rhombohedral perovskite LaNiO₃(112̄0) surface, 8.1 Å slab by PBEsol+DMFT => largest instantaneous moment of a d shell 1.387 μB
Ba2Zn4Ga3Ge [C222], Cd substituting for Ga (5-fold site), 1 in 9 by DFT-PBEsol (remark: doubtful) => substitution energy 0.41 eV
tetragonal Ir₃CuZn₄(100) surface [I4/mmm], 8.4 Å slab by hybrid DFT (HSE06) => calculated band gap 0.00 eV
orthorhombic Mn₂Pt₆Ni [Fmmm] by MACE-MPA-0 (machine-learned potential) (remark: not the ground state) => volume 14.8 Å³/atom
Zr3Pt4Si4 [Immm] by HISS => density of states within about 0.4 eV of the Fermi level 0.193 states/eV per atom
orthorhombic Nb₂Al₃Pt₃ [Pmmn] by DFT-PBEsol => density of states within about 0.4 eV of the Fermi level 0.655 states/eV per atom, shear modulus (Hill average) 83.04 GPa, Young's modulus (Hill average) 217.1 GPa, Poisson's ratio (Hill average) 0.307, longitudinal speed of sound in a polycrystal 5.109 km/s, transverse speed of sound in a polycrystal 2.696 km/s
LiNbO3-type ZnTiO₃ [R3c], cerium at the titanium position (Ce_Ti), on 1 of 8 sublattice sites by PBE0 => calculated widest gap near the Fermi level 5.023 eV, calculated gap between filled and empty levels 5.023 eV; vs experiment: undoped ZnTiO3 (R-3): band gap = 3.06 eV
orthorhombic Zr₃Ti₂NbSn₂Pb [Amm2] by DFT-PBEsol => density of states within about 0.4 eV of the Fermi level 0.724 states/eV per atom, energy of mixing from Zr3Ti3Sn2Pb and Zr3Nb3Sn2Pb in the P-62m structure -18.11 meV/atom